DFT results

[DFT (PBE)] HfAs in Fm-3m: formation energy = -0.9 eV per atom
[r²SCAN+U] K14Co8O23 in Cm: formation energy = -1.4 eV per atom
[DFT (r2SCAN)] Li2CaMgF6 in R-3: formation energy = -3.6 eV per atom
[DFT (r2SCAN)] Sr2FeN2 in I4/mmm: formation energy = -0.6 eV per atom
[DFT (PBE)] Cs2AgAu in Amm2: formation energy = -0.2 eV per atom
[r²SCAN+rVV10] Cu2S (dicopper sulfide) in P-3m1: formation energy = -0.1 eV per atom [lab value: Cu2S (P21/c): formation enthalpy -19 kcal/mol (crystalline, from alpha sulfur)]
[rev-vdW-DF2] CaThSe3 in R-3: formation energy = -1.8 eV per atom
[DFT (r2SCAN)] Fe4CoRhIr2 in R-3m: formation energy = -0.2 eV per atom
[DFT (r2SCAN)] Ni2VSe4 in C2/m: formation energy = -0.6 eV per atom
[HSEsol] CsPbBr3 (caesium lead bromide) in Cmcm: formation energy = -1.4 eV per atom
[DFT (r2SCAN)] MnRuF5 in C2/c: formation energy = -2.3 eV per atom
[DFT (r2SCAN)] layered LiRhO2 in R-3m: formation energy = -1.4 eV per atom